With r2SCAN+rVV10, we obtain for Mn2CP2O2 (C2/m) (remark: doubtful: it includes the strain energy of another functional's geometry) a formation energy of -0.61 eV per atom.

With HISS, we obtain for Sn2InTe4 (P2/m) a density of states within about 0.2 eV of the Fermi level of 0.287 states/eV per atom.

Calculations on BaRhCoSnSi (Imm2) with SevenNet-0 (machine-learned potential) yield a lowest optical phonon at the zone centre (negative if imaginary) of 67.00 cm⁻¹.

With v2-sregTM, we obtain for SnHg3S4 (P-43m) (-1% equibiaxial strain in (001)) an electron effective mass of 0.31 electron masses.